OFR2 predicts that SiTe2 (silicon ditelluride) (Pa-3) (-1.6% uniaxial strain parallel to [111]) has a N(E) within ~0.4 eV of EF of 0.570 states/eV per atom.